DFT results

Formula	Space group	System	Theory	Result
HgO3Zn2	R-3m	-	DFT (r2SCAN)	minimum optical phonon frequency ω_min at the Γ point (imaginary modes negative) 76.76 1/cm
As3Ga2In	Imm2	-	DFT-PBEsol	minimum optical phonon frequency ω_min at the Γ point (imaginary modes negative) 57.75 1/cm; lattice thermal conductivity at 300 K, averaged over x, y and z 17.66 W/m-K; isotopically pure lattice thermal conductivity κ_pure at 300 K, averaged over x, y and z 17.77 W/m-K
Hf2Sc9Zr	Immm	-	DFT-PBEsol	minimum optical phonon frequency ω_min at the Γ point (imaginary modes negative) 76.05 1/cm
AgMg4Sc	P4/mmm	-	PET-MAD-S 1.6 (machine-learned potential)	minimum optical phonon frequency ω_min at the Γ point (imaginary modes negative) 82.27 1/cm
Zr2Al	I4/mcm	+4.5% uniaxial strain along [100]	DFT (r2SCAN)	minimum optical phonon frequency ω_min at the Γ point (imaginary modes negative) 73.79 1/cm
CdZn4S4Se	I-4m2	-	DFT (LDA)	minimum optical phonon frequency ω_min at the Γ point (imaginary modes negative) 52.08 1/cm
AsBaO6Rh	P312	same cell size and shape as BaRhSbO6	DFT (r2SCAN)	minimum optical phonon frequency ω_min at the Γ point (imaginary modes negative) 77.08 1/cm
MgRhRuTi	F-43m	-	DFT-PBEsol	minimum optical phonon frequency ω_min at the Γ point (imaginary modes negative) 182.7 1/cm; EPC constant λ 0.306; electronic mean free path at T = 300 K 8.328 nm